According to r2SCAN+D4, a neutral missing silver atom (v_Ag) (next to 9 Ag, 2 Ca and 1 Zn) in ZnAg₁₁Ca in No. 2 (26-atom host supercell) has a density of states within about 0.4 eV of the Fermi level of 0.302 states/eV per atom.